Simulation summary

With r2SCAN+rVV10 on r2SCAN geometries, we obtain for the recoil ejection of O from the surface of bare a-Al2O3 (O recoil perpendicular to and away from the surface, outermost site, 2 O–Al surface bonds, cell area 1.11 nm², 0 K) (remark: not checked against measurements; a learned potential made the glass) a ΔE for removal of neutral O to infinity (all atoms frozen) of 8.64 eV.
Calculations on a Zn atom (bonded to 4 O; 3.32 Å from the defect) at an O vacancy (charge 0; the missing O was bonded to 1 In, 1 Ga and 2 Zn; nearest metals Ga at 1.4 Å, Zn at 1.6 Å, Zn at 1.7 Å, In at 2.7 Å and Zn at 3.3 Å) in non-crystalline In–Ga–Zn oxide with [In]:[Ga]:[Zn] = 5:1:6 with HSE06 on r2SCAN geometries (remark: such values missed their lab check; a learned potential made the glass; the sign means little, as η is near 1) yield a QCC C_Q for Zn-67 of 17.4 MHz.
With DFT-LDA, we obtain for GaN with dual cation substitution by Mg (16.7%) and Si (16.7%) in the layered-hexagonal (h-BN-type) phase, layers held planar (+2% biaxial strain relative to the wurtzite phase's (0001) plane, one Ga32Mg8Si8N48 SQS cell) (remark: the same calculation in HSE06 missed its lab check) a theoretical bandgap energy (counting any defect levels) of 1.79 eV.
With r2SCAN+rVV10, we obtain for Nb_Pd in a penta-PdSe2 single layer without substrate a favored charge state with the Fermi energy at the gap centre of 0.00 e.
With r2SCAN+rVV10//rev-vdW-DF2, we obtain for SiH2Cl2(ads) → SiHCl2(ads) + H(ads) on acac-precovered (2.6 nm⁻²) Co/Si-terminated CoSi(100) (1.56 nm² cell, acac: acetylacetonate) (remark: the same calculation in rev-vdW-DF2 missed its lab check on clean surfaces' barriers; any barrier to entering the layer is left out; the slab's lower magnetic state isn't used) a transition-state energy relative to the gas-phase reactant of -0.54 eV.
With PBEsol ΔSCF on r2SCAN+rVV10 geometries, we obtain for a surface Hf atom (bonded to 4 F and 4 O; 2.2 Å below the adsorbate-free surface's top heavy atom) beside intact adsorbed CF3COOH on HfO2(-111) (monoclinic, fluorinated, F coverage 18.3 nm⁻²) (surface coverage 0.76 nm⁻²) (remark: its lab check passed, but had no case like this; the surface is metastable, as it has a lower form; its calibration, in a metal, may not carry over; a bond of the surface opens; less sure for a transition metal in a compound) a Hf 4f7/2 core-level binding energy (CLBE, from the surface's pre-adsorption vacuum level, aligned to one measured peak) of 24.21 eV.
With DFT (PBEsol), we obtain for W_3/InP(110) (clean surface) (most stable structure found, including reactions with the surface) (remark: the same calculation in r2SCAN+rVV10 missed its lab check; an atom lies within the surface; may include a change of the surface itself; the lowest form lies wholly beneath the top layer; it reacts with the surface, and a lower structure may well be missing) an average adatom–adatom binding energy per atom of the cluster, isolated-adatom reference (positive = attractive) of 0.91 eV.
With r2SCAN+rVV10, we obtain for the etch step *GaCl + HCl(g) → *GaCl-Cl + H (on 1 As), where Cl is shared with In (HCl splitting its H-Cl bond; once the site has reacted with 1 HCl) on clean (110) facet of In0.5Ga0.5As (cell area 1.46 nm²) (remark: the alloy is an ordered stand-in; charges from the smooth valence density) a total QTAIM charge of the gas-derived atoms with the reaction products adsorbed of -0.81 e.
With LDA + Landauer transport, we obtain for Mn at a symmetric tilt GB (Σ11, GB plane (332), rotation axis [1-10]) in Mo (bcc) (replacing Mo, 1.07 solute atoms per nm²) (remark: the same calculation in r2SCAN missed its lab check on pure metals' clean boundaries; what a magnetic solute adds depends strongly on the functional; the functionals differ on the solute's moment; may not be converged; its magnetic state is unsure) a spin-up channel area-specific resistance of 1.68 fΩ m² and a specific resistance of the spin-down channel of 1.68 fΩ m².
With HSE06 hybrid DFT, we obtain for a Ga dangling bond (backed by two As and one O) with Si in place of the Ga near the interface of Al2O3 on Ga-terminated GaAs(001) (in GaAs, 0.5 Å from the lower cation-terminated GaAs(001)/Al2O3 interface (no. 2)) (remark: one site in one model; this method missed its lab check) a (+1/0) charge transition level above the VBM of GaAs of 0.28 eV.
Calculations on bond scission in WOCl4* giving WCl4* + O* on Si-terminated tetragonal WSi2(112) after adsorption of an additional 14.5 Si atoms nm⁻² (supercell area of 1.24 nm²) with RPBE//rev-vdW-DF2 (remark: this method puts whole depositions too far uphill; the surface itself rearranges; the layer rearranges into a lower form than its reference; an adsorbed state may be short-lived; the search may have missed a lower arrangement of the layer) yield a surface reaction energy ΔE, each adsorbate in its own cell of -1.36 eV.
With HSE06-D3(BJ)//r2SCAN+rVV10, we obtain for the reaction O-AlBr2* + NH3 → O-AlBr(NH2)* + HBr (co-reactant's ligand exchange; following O-H* + AlBr3 → O-AlBr2* + HBr; the grafted Al is bonded to one O and one OH of the surface) on α-cristobalite SiO2(101) with 4.9 single silanols per nm² (1.63 nm² cell) (remark: the saddle covers only part of the step; the saddle may be that of another motion) a theoretical energy gap of the thin slab including surface states at the reaction's saddle point of 5.38 eV.